First-principles data

At the DFT (PBEsol) level, Al7AsN2P4 [R3m, No. 160] shows a volume of 17.7 Å³/atom.

At the DFT (PBEsol) level, Cd2Hg2STe3 [Pmm2] shows a volume of 31.8 Å³/atom.